Task: estimate the DFT-PBEsol result for a 6-atom Mn cluster on bare θ-TaN(0001), ending in Ta (lowest heaped or upright form) (remark: the program warned about an electronic state; its magnetic state differs between methods).
Answer: closest Mn···Mn contact within the cluster 2.18 Å, nearest-neighbor distance to a surface Ta atom 2.45 Å, total Bader charge of the cluster -1.07 e, net spin magnetisation of the cluster by Hirshfeld partitioning 15.8 μB and adhesion energy of the cluster to the support, without cluster relaxation energy (positive = attractive) 14.39 eV

Q: What does rev-vdW-DF2 give for the reaction Ir(cyclo[C(CH2CH2)CHCHCHCH])* → Ir* + cyclo[C(CH2CH2)CHCHCHCH]* on Ir(100) (remark: this method missed its lab check; an adsorbate's ring lies on the surface, and has nearly left its metal; the surface itself rearranges; the barrier may be far too high, as the path may not begin at the reactant's lowest pose; only an estimate, as no saddle converged)?
A: The energy barrier for the surface reaction from the adsorbed initial state is 0.68 eV.

Task: estimate the HSE06 on r2SCAN geometries result for an O atom (bonded to 1 Ga and 2 Zn at 1.82 to 1.91 Å) in amorphous mixed oxide of indium, gallium and zinc in the atomic proportions 1:3:6 (quenched structure 7, no defects) (remark: such values missed their lab check; a learned potential made the glass).
Answer: nuclear quadrupole coupling constant C_Q of ¹⁷O 5.22 MHz

Q: What does PBEsol ΔSCF on r2SCAN+rVV10 geometries give for an O atom (bonded to C) of intact adsorbed CoCp(CO)2 on GaN(101̄0) (clean surface) (θ = 1.01 nm⁻²) (remark: not checked against measurements)?
A: The core-level O 1s binding-energy shift (relative to O bonded to C in gaseous CoCp(CO)2) is -0.80 eV.

Task: estimate the LAK ΔSCF on r2SCAN geometries result for an In atom (neighbours O at 1.99, 2.01, 2.08 and 2.13 Å; nearest metal Ga at 3.14 Å; 2.59 Å from the defect) at interstitial H (charge +1; as a hydroxyl; nearest metals Ga at 2.5 Å, In at 2.6 Å, In at 2.9 Å, In at 3.0 Å and In at 3.1 Å) in amorphous In-Ga oxide (In:Ga = 3:1) (remark: not checked against measurements; a learned potential made the glass; without the cell's charged background, about 0.2 eV higher per unit of positive charge).
Answer: In 3d chemical shift in binding energy, referenced to the average of all In sites in the defect-free film 0.76 eV

Q: What does r2SCAN+rVV10 give for HCl/4H-SiC(112̄0) at 11.2 HCl nm⁻², from the clean surface (surface area of 1.07 nm² per cell) (remark: a rebuilt layer, which a real surface needn't reach; from a provisional projection)?
A: The mean ICOHP in the starting surface of the silicon–carbon back bonds that remain intact, surface Si subsequently bonded to 1 added Cl is -8.34 eV and the average Si-C back-bond ICOHP after surface modification (unbroken bonds, surface Si with 1 added Cl) is -7.26 eV.

Q: What does DFT (r2SCAN) give for a Ga atom (bonded to 4 O; 3.60 Å from the defect) at an O vacancy (charge +2; the missing O was bonded to 2 Ga and 1 Zn; nearest metals Ga at 2.0 Å, Ga at 2.3 Å, Zn at 2.5 Å, Ga at 3.1 Å and Ga at 3.4 Å) in amorphous Ga-Zn-O with Ga:Zn = 2:1 (remark: not checked against measurements; a learned potential made the glass; includes a lasting rearrangement of the glass; without the cell's charged background, about 0.2 eV higher per unit of positive charge; with the core hole its sign may differ)?
A: The initial-state contribution to the Ga 1s binding energy shift from the average over Ga atoms in the defect-free film is 0.26 eV and the Ga 1s binding energy shift without final-state effects, relative to the same atom in the absence of the defect is 0.47 eV.

Q: What does r2SCAN+rVV10 give for the band of the Si-O stretch of O bonded to Hf and Si (mixed with the symmetric N-C stretch of CH3 bonded to N; the lower in wavenumber of 2 such; one mode per cell) at the reacting site after the step Hf-O-H* + SiH(NMe2)3 → Hf-O-SiH(NMe2)2* + HNMe2 (earlier: HfCl4 binds at O-H and loses Cl as HCl, then H2O replaces the grafted group's Cl with OH, releasing HCl (three times)) on low-cristobalite SiO₂(101) (single-silanol coverage: 4.9 nm⁻²) (in-plane cell area of 1.6 nm²) (remark: such values missed their lab check in r2SCAN+rVV10; the product may have lower forms)?
A: The harmonic normal-mode frequency is 937 1/cm and the harmonic freq. (deuterated, H → D) is 934 1/cm.